* Ba3SrAs2N [Immm]: r²SCAN+rVV10 As quadrupolar coupling constant CQ (absolute value) 21.7 MHz, highest ν_NQR(As) 10.9 MHz, zz component of the N electric-field-gradient tensor in its principal axis system 5.85 ×10²¹ V/m², η of the EFG at N 0.54, N quadrupolar coupling constant CQ (absolute value) 2.89 MHz, highest ν_NQR(N) 2.56 MHz
* BaNiRh2 [R3m]: r²SCAN Ni quadrupolar coupling constant CQ (absolute value) 9.67 MHz, highest ν_NQR(Ni) 4.84 MHz
* KSrMoCl6 [P-31c]: r²SCAN+U+rVV10 Sr quadrupolar coupling constant CQ (absolute value) 27.0 MHz, highest ν_NQR(Sr) 4.50 MHz, zz component of the Mo electric-field-gradient tensor in its principal axis system -0.26 ×10²¹ V/m², η of the EFG at Mo 0.00, Mo quadrupolar coupling constant CQ (absolute value) 0.140 MHz, highest ν_NQR(Mo) 0.042 MHz
* GdCrSeO6 [P-31c]: r²SCAN+U Cr quadrupolar coupling constant CQ (absolute value) 5.95 MHz, highest ν_NQR(Cr) 2.98 MHz, zz component of the Se electric-field-gradient tensor in its principal axis system 1.34 ×10²¹ V/m², η of the EFG at Se 0.12, zz component of the O electric-field-gradient tensor in its principal axis system 13.6 ×10²¹ V/m², η of the EFG at O 0.48
* NaCoNbS₃ [P2₁/m]: r²SCAN Co quadrupolar coupling constant CQ (absolute value) 43.4 MHz, highest ν_NQR(Co) 8.99 MHz, zz component of the Nb electric-field-gradient tensor in its principal axis system -5.23 ×10²¹ V/m², η of the EFG at Nb 0.49, Nb quadrupolar coupling constant CQ (absolute value) 40.5 MHz, highest ν_NQR(Nb) 6.62 MHz
* La₂Cu₂In [P4/mbm]: r²SCAN Cu quadrupolar coupling constant CQ (absolute value) 30.5 MHz, highest ν_NQR(Cu) 15.4 MHz, zz component of the In electric-field-gradient tensor in its principal axis system 7.83 ×10²¹ V/m², η of the EFG at In 0.00, In quadrupolar coupling constant CQ (absolute value) 146 MHz, highest ν_NQR(In) 24.4 MHz
* NaCr₂RhO₈ [C2/m]: r²SCAN Cr quadrupolar coupling constant CQ (absolute value) 8.12 MHz, highest ν_NQR(Cr) 4.23 MHz, zz component of the Rh electric-field-gradient tensor in its principal axis system -3.75 ×10²¹ V/m², η of the EFG at Rh 0.15
* BaLaAu [I4mm]: r²SCAN La quadrupolar coupling constant CQ (absolute value) 30.4 MHz, highest ν_NQR(La) 6.51 MHz
* CaScZn₁₇ [R3m]: r²SCAN Sc quadrupolar coupling constant CQ (absolute value) 0.668 MHz, highest ν_NQR(Sc) 0.143 MHz
* Ba₂NdRuO₆ [C2/m]: r²SCAN Ru quadrupolar coupling constant CQ (absolute value) 2.90 MHz, highest ν_NQR(Ru) 0.869 MHz
* K₂B₂Se₃O₁₀ [Pnma]: r²SCAN B quadrupolar coupling constant CQ (absolute value) 0.527 MHz, highest ν_NQR(B) 0.265 MHz
* Tl₂PbCr₂O₈ [R-3m]: r²SCAN Cr quadrupolar coupling constant CQ (absolute value) 3.08 MHz, highest ν_NQR(Cr) 1.54 MHz